Calculations on triclinic C₄H₂₆B₁₄N₄O₂₆ (space group P1̄, no. 2) with r2SCAN+rVV10 yield an energy above hull of 33 meV/atom, a cohesive energy of 5.24 eV/atom and a density of 1.81 g/cm³.
With DFT (r2SCAN), we obtain for CeNiSn2 (space group Cmcm) a log moment slope with log volume of 0.49 and a hydrostatic bulk modulus of 80.3 GPa.
With DFT (r2SCAN), we obtain for Ca4Pt2AgAu (space group R-3m) a states at Fermi level with spin-orbit coupling of 0.50 per eV per atom.
With r2SCAN+rVV10, we obtain for NdTe3 (space group Cmcm) a shear modulus of 24.7 GPa, a Young's modulus of 62.5 GPa, a Poisson ratio of 0.27, a density of 6.99 g/cm³, a hydrostatic bulk modulus of 40.2 GPa and a universal anisotropy index of 1.9.
With DFT (r2SCAN), we obtain for orthorhombic Sr₃Ru₂Ge₇ (strontium ruthenium germanide) (space group Cmmm, no. 65) an interband ε2 (3 eV) of 11 and an interband ε2 (5 eV) of 7.3.
Calculations on tetragonal CaY₂Sn₉ intermetallic (space group P4/mmm, no. 123) with DFT (r2SCAN) yield an elastic constant (C11) of 74.6 GPa, an elastic constant (C12) of 48.3 GPa, an elastic constant (C13) of 49.8 GPa, an elastic constant (C33) of 74.3 GPa, an elastic constant (C44) of 29.3 GPa and an elastic constant (C66) of 30.0 GPa.
With DFT (r2SCAN), we obtain for Ti3Cu2Al4 (space group C2/m) a bulk modulus of 129 GPa.
Calculations on rhombohedral LaCoO₃ (lanthanum cobalt oxide) (space group R3̄c, no. 167) with r2SCAN+U shifted to the HSE06 gap yield a refractive index at long wavelengths of 2.45, an electronic permittivity of 6.01, a refractive index at 589 nm of 2.63, a birefringence at long wavelengths of 0.049, a birefringence at 589 nm of 0.067 and an onset of direct absorption at 1 per μm of 2.90 eV.
Calculations on orthorhombic Ca₂Bi₃ intermetallic (space group Immm, no. 71) with r2SCAN+rVV10 yield a colour CIELAB (L*) of 79, a colour CIELAB (a*) of -1, a colour CIELAB (b*) of 0.00 and a colour CIELAB (C*) of 1.
Calculations on orthorhombic K₂NaLuP₂ (potassium sodium lutetium phosphide) (space group Ibam, no. 72) with r2SCAN+rVV10 yield a theoretical band gap of 1.90 eV.
With DFT (r2SCAN), we obtain for La8PtAu2 (space group C2/m) a bulk modulus of 41 GPa.
Calculations on Pb(SeH)Br (space group C2/m) with r2SCAN+rVV10 yield a field gradient Vzz (Se) of 26.0 ×10²¹ V/m², a field gradient's asymmetry (Se) of 0.11, a field gradient Vzz (Br) of 13.3 ×10²¹ V/m², a field gradient's asymmetry (Br) of 0.00, a quadrupole coupling size (Br) of 99.3 MHz and a highest NQR line (Br) of 49.6 MHz.
With DFT (r2SCAN), we obtain for triclinic Mg₄Ga₂Al intermetallic (space group P1̄, no. 2) a resistivity times mean free path along worst axis of 19.5 ×10⁻¹⁶ Ω m².
With DFT (r2SCAN), we obtain for C15 Laves phase BaPt₂ an elastic constant (C11) of 163 GPa, an elastic constant (C12) of 92.2 GPa and an elastic constant (C44) of 45.1 GPa.
Calculations on cubic La₆Bi₂ON (space group Fm3̄m, no. 225) with r2SCAN+rVV10 yield a states at the Fermi level of 0.89 per eV per atom.
Calculations on Ba3YPt2O9 (space group P-3m1) with hybrid DFT (HSE06) yield a sizes of the largest moments within atomic spheres (Pt) of 0.18 μB and a sizes of the largest moments within atomic spheres (O) of 0.11 μB.